Computed values

barium platinum germanide Ba₂Pt₂Ge (space group C2/c) / r2SCAN / reflectance (450 nm): 43 % / reflectance (550 nm): 51 % / reflectance (633 nm): 51 % / reflectance (650 nm): 51 %
intermetallic La₂Pt₄In₃ (space group Cmce) / r2SCAN / resistivity times mean free path along worst axis: 25.8 ×10⁻¹⁶ Ω m²